Hf3Pb4S12Zr [No. 6]
functional: DFT (LDA)
average distance d_avg from Zr to the 6 nearest atoms: 2.531 angstrom
average distance d_avg from Hf to the 6 nearest atoms: 2.517 angstrom

Al5As2P2Sb [No. 44], (0 1 0) slab, 8.1 Å thick film
functional: DFT-r2SCAN
mean NN distance: 2.408 angstrom
distance between the top and bottom atomic planes of the slab: 6.911 angstrom
smallest interatomic separation: 2.328 angstrom